Q: What does HISS+SOC give for Zr2CO in P4/mmm (remark: doubtful: the cell and its end members may not have kept one structure)?
A: The ZrC–ZrO mixing energy (Fm-3m endmembers as reference) is -172.2 meV atom⁻¹.